Calculated properties

- CaCu2Ge2 (I4/mmm), (101) surface, ending in half a plane of Ca over Cu: r2SCAN direction-averaged surface stress (tensile positive) 0.6 N/m
- rhombohedral Sb2Te3 (R-3m), Al on Sb's site, in the growth that favours it most: r2SCAN+rVV10 with HSE06 band edges (remark: further charges may be stable) formation energy with the Fermi level at midgap 0.25 eV
- hexagonal zinc metatitanate, Fe-for-Zn substitution: r2SCAN with HSE06 band edges (remark: further charges may be stable) ZPL energy for hole capture by the 0 charge state 3.05 eV, relaxation energy for hole capture in charge state 0 0.65 eV, mean phonon energy Eph for capture of a hole by the 0 charge state 77 meV, lower bound on the Huang–Rhys factor S for hole capture in charge state 0 8.4, classical barrier for nonradiative hole capture in charge state 0 2.24 eV, PL peak position for radiative hole capture by the 0 charge state 2.40 eV
- MgCa3Te4 (No. 123), (001) facet, CaTe-terminated, with MgTe beneath, from the bulk band edges: r2SCAN+rVV10 conduction band minimum below the vacuum level 2.46 eV
- MgHgSn2P4 (I-4), Li on Mg's site, in the growth that favours it most: r2SCAN+rVV10 with HSE06 band edges defect formation energy of the 0 charge state for EF at the valence band edge 1.15 eV, defect formation energy of the -1 charge state for EF at the valence band edge 1.18 eV
- wurtzite aluminium nitride, Li-Li pair (Li_Al–Li_Al): HSE06 (remark: Li_Al–Li_Al(-4) may not be converged; Li_Al–Li_Al can rearrange into a lower defect) binding energy Eb for Fermi level at the conduction band minimum (isolated defects minus complex) -2.31 eV
- ErB2C2 (No. 127), (100) facet, B-terminated, with C beneath: r2SCAN work function φ 5.85 eV
- ZrAu2 (I4/mmm), neutral Zr vacancy, Zr-rich: r2SCAN E_form 1.97 eV
- BeHgSe2 (No. 33), Br-for-Se substitution, at (0.05, 0.6, 0.67) on Wyckoff site 4a, growth optimized to form this defect: r2SCAN with HSE06 band edges (remark: further charges may be stable) defect formation energy of the +1 charge state for EF at the valence band edge -0.54 eV, defect formation energy of the -1 charge state for EF at the valence band edge 3.14 eV
- ZnInGaO4 (R3m), Bi on In's site: r2SCAN with HSE06 band edges (remark: further charges may be stable) PL FWHM (300 K, electron capture, initial charge +2) 0.61 eV
- LuNb0.75Ta0.25O4 (No. 15), substitutionally disordered alloy: r2SCAN formation energy -3.45 eV/atom
- RhNb (No. 10), (10-1) facet, terminated by a half layer of Rh, with Nb beneath: r2SCAN work function φ 4.34 eV
- orthorhombic lanthanum yttriate (No. 62), (100) facet, terminated by 2 O, with LaO beneath, from the bulk band edges: r2SCAN conduction band minimum below the vacuum level 0.76 eV
- pseudowollastonite (monocalcium silicate) (No. 15), (112) facet, terminated by O (out of SiO4), with Ca (out of CaSi), O, a half layer of Ca2Si2O4, O, O, Si (out of CaSi), CaO2, SiO3 (out of SiO4) and Ca2SiO2 beneath: r2SCAN surface relaxation Δz of the outer O atoms (relative to the slab center, outward positive) -0.23 angstrom
- C6H4Cl2CuN2S (No. 11), (001) facet, terminated by 2 H, with a half layer of C and C2H2 beneath, from the bulk band edges: r2SCAN+rVV10 conduction band minimum below the vacuum level 4.04 eV
- NaCl-type strontium monoselenide, H at an interstitial site, optimal growth conditions for forming the defect: r2SCAN+rVV10 with HSE06 band edges formation energy with the Fermi level at midgap 2.07 eV
- BaLa2ZnS5 (I4/mcm), V on Zn's site, in the growth that favours it most: r2SCAN with HSE06 band edges (remark: further charges may be stable) formation energy with the Fermi level at midgap 0.37 eV
- NbLaBa2O6 (No. 12), F-for-O substitution, Wyckoff 4i, x = 0.27, y = 0, z = 0.2, growth conditions giving the defect its lowest formation energy: r2SCAN with HSE06 band edges (remark: further charges may be stable) defect formation energy of the +1 charge state for EF at the valence band edge -3.21 eV, defect formation energy of the 0 charge state for EF at the valence band edge 1.01 eV
- RhCaSr3O6 (No. 167), (10-11) facet, Sr-terminated, with O beneath, from the bulk band edges: HSE06 conduction band minimum below the vacuum level 3.26 eV
- Cu3Mn (No. 139), (112) facet, Cu3Mn-terminated, with Cu3Mn beneath: r2SCAN work function φ 4.64 eV
- zinc orthosilicate-I, (21-31) facet, Zn-terminated, with Zn and 3 O beneath: r2SCAN ESS − EV (filled surface states) 0.63 eV, direction-averaged surface stress (tensile positive) -0.2 N/m
- Pr5GeSi2 (No. 140), (110) facet, terminated by a half layer of Pr2Ge2, with 2 Pr beneath: r2SCAN work function φ 2.86 eV
- VAlO3 (No. 2), (001) facet, V-terminated, with 3 O beneath, from the bulk band edges: r2SCAN+U conduction band minimum below the vacuum level 2.99 eV
- α-germanium monoselenide, Ge vacancy migration, ion charge: 2, path: the easiest: r2SCAN+rVV10 on a learned potential's paths barrier height for migration 0.93 eV
- SnYF7 (No. 14), Y-on-Sn antisite: r2SCAN with HSE06 band edges (remark: further charges may be stable) zero-phonon line (ZPL) for electron capture at q = 0 4.67 eV, Franck-Condon shift dFC for capture of an electron by a center of charge 0 2.73 eV, mean phonon energy ħω for electron capture at q = 0 51 meV, lower-bound estimate of the Huang–Rhys parameter S for electron trapping in charge state 0 53.5, classical nonradiative multiphonon (NMP) barrier for electron capture in charge state 0 0.34 eV, PL band maximum ħω_max for radiative capture of a CBM electron in charge state 0 1.94 eV
- PtLa (No. 63), (010) facet, La-terminated, with Pt beneath: r2SCAN surface relaxation Δz of the outer La atoms (relative to the slab center, outward positive) -0.05 angstrom
- As2Se3 (arsenic(III) selenide) (No. 12), (100) facet, Se-terminated, with As beneath: r2SCAN+rVV10 direction-averaged surface stress (tensile positive) 0.1 N/m
- ZnBa2O3 (No. 15), H at an interstitial site: r2SCAN with HSE06 band edges (+/−) level relative to the valence band maximum 2.87 eV, (+/−) level's depth below the conduction band minimum 1.53 eV
- InSbSe (No. 8), Sb vacancy, at (0.68, 0, 0.56) on Wyckoff site 2a, growth optimized to form this defect: r2SCAN+rVV10 with HSE06 band edges formation energy with the Fermi level at midgap 1.48 eV
- Ir2LaGe2 (No. 129), (101) facet, terminated by a half layer of La, with IrGe beneath: r2SCAN surface relaxation Δz of the outer La atoms (relative to the slab center, outward positive) -0.29 angstrom
- Cu2BeGeTe4 (I-4), (103) surface, ending in Te over Cu, Te and Ge, from the bulk band edges: HSE06 conduction band minimum below the vacuum level 4.63 eV
- Ta4Ag2O11 (No. 167), Ag self-interstitial: HSE06 (remark: further charges may be stable) (2+/+) level relative to the valence band maximum 0.55 eV, (2+/+) level's depth below the conduction band minimum 3.58 eV, (+/−) level relative to the valence band maximum 3.97 eV, (+/−) level's depth below the conduction band minimum 0.16 eV